DFT results

crystal; symmetry; case; functional; result
W2Ag2CuAl3; P4mm, tetragonal; Ti(W) center (next to 4 Ag, 4 Al and 4 Cu), 1 in every 8 substituted; PBEsol+DMFT; "largest lasting magnetic moment of any d shell in the paramagnetic regime 0.468 μB; largest equal-time local magnetic moment of any d shell 1.737 μB"
RhNi2Zn3; P4/mmm; -; DFT-HSE06; calculated band gap 0.00 eV